Calculated properties

[rev-vdW-DF2] α-cristobalite SiO2(101) slab bearing 4.9 single silanols (≡Si-OH) per square nanometer of surface, band of the Si-O stretch of O bonded to Hf and Si (mixed with the Hf-O stretch of O bonded to Hf and Si; the higher in wavenumber of 2 such; one mode per cell) at the reacting site after the step Hf-O-H* + SiMe3(NMe2) → Hf-O-SiMe3* + HNMe2 (earlier: HfCl4 binds at O-H and loses Cl as HCl, then H2O replaces the grafted group's Cl with OH, releasing HCl (three times)), A_cell = 1.6 nm² (remark: another conformer than in r2SCAN+rVV10; the product may have lower forms): d_avg of the bonds involved in the stretching mode = 1.622 Å